Calculated properties

1. Fd-3m Ge_(1−x)Pb_x with x = 0.781% (3.4×10²⁰ substitutional Pb atoms per cm³), periodic dopants in the neutral charge state, undoped r2SCAN lattice vectors, spin-orbit effects omitted, bottom of the conduction band taken at L: HSE06 on r2SCAN geometries (remark: not checked against measurements) E_c(Γ) − E_CBM in the undoped host -0.041 eV, change with doping in the energy of the zone-centre valley relative to the conduction band edge 0.004 eV, energy of the Δ valley (0.81 of the way from Γ to X) above the conduction band minimum in the undoped host 0.322 eV, energy shift upon doping of the conduction valley at 0.81 of the Γ–X distance, measured from the band edge -0.003 eV
2. Fd-3m Ge_(1−x)Be_x with x = 0.781% (3.4×10²⁰ substitutional Be atoms per cm³), periodic dopants in the neutral charge state, undoped r2SCAN lattice vectors, spin-orbit effects omitted, bottom of the conduction band taken at L: TASK on r2SCAN geometries (remark: not checked against measurements) E_c(Γ) − E_CBM in the undoped host -0.077 eV, change with doping in the energy of the zone-centre valley relative to the conduction band edge 0.017 eV, energy of the Δ valley (0.81 of the way from Γ to X) above the conduction band minimum in the undoped host 0.439 eV, energy shift upon doping of the conduction valley at 0.81 of the Γ–X distance, measured from the band edge -0.007 eV